DFT results

ZnBeSe2(1 0 0) in #33, ZnBeSe2-terminated, with ZnBeSe2 beneath; r2SCAN meta-GGA; lowest empty surface level below the bottom of the conduction band 0.12 eV; mean in-plane tensile surface stress 0.3 N/m
Zr2FePdBi2(1 1 0) in #122, Zr2FePdBi2-terminated, with Zr2FePdBi2 beneath; r2SCAN meta-GGA; Δz of surface Zr (positive away from the slab center) -0.18 angstrom; Δz of surface Bi (positive away from the slab center) 0.27 angstrom; Δz of surface Pd (positive away from the slab center) -0.07 angstrom; Δz of surface Fe (positive away from the slab center) -0.25 angstrom
TmNiGe2(1 3 1) in #63, Ni-terminated, with Ge beneath; r2SCAN meta-GGA; work function φ 4.2 eV
CaTi2O5 in #55, Ni_Ti defect, 4h site at (0.12, 0.64, 0.5); r²SCAN with HSE06 band edges (remark: further charges may be stable); zero-phonon line for hole capture in charge state -2 2.66 eV; structural relaxation energy after a defect of charge -2 captures a hole 0.96 eV; ⟨ħω⟩ (h⁺ capture, initial q = -2) 66 meV; lower limit of the Huang-Rhys parameter for hole capture at q = -2 14.5; crossing-point barrier for nonradiative multiphonon hole capture by the center in charge state -2 0.75 eV; emission peak energy for radiative hole capture in charge state -2 1.70 eV
BeGeN2 in I-42d, C on N's site, in equilibrium with the phases into which the crystal would decompose; r²SCAN with HSE06 band edges; E_form (EF at midgap) 2.68 eV
BaMn2Bi2(1 0 1) in #139, Bi-terminated, with Mn beneath; r²SCAN+rVV10; Δz of surface Bi (positive away from the slab center) 0.09 angstrom
hexagonal La2O3 in P-3m1, C on La's site; HSE06 hybrid DFT (remark: C_La can rearrange into a lower defect; another spin is within 0.1 eV); net magnetic moment of the defect with charge +4 3 μ_B
O1-NiO2 in P-3m1, N on O's site; r²SCAN+rVV10 with HSE06 band edges; zero-phonon line for hole capture in charge state -1 1.66 eV; structural relaxation energy after a defect of charge -1 captures a hole 0.17 eV; ⟨ħω⟩ (h⁺ capture, initial q = -1) 63 meV; lower limit of the Huang-Rhys parameter for hole capture at q = -1 2.7; crossing-point barrier for nonradiative multiphonon hole capture by the center in charge state -1 3.24 eV; emission peak energy for radiative hole capture in charge state -1 1.49 eV